Simulation summary

At the MACE-MPA-0 (machine-learned potential) level, Sn<sub>4</sub>InPd<sub>2</sub>Au (P-3m1, no. 164) (remark: without LO-TO splitting) shows a highest-frequency Γ mode without LO–TO splitting of 177 cm^-1.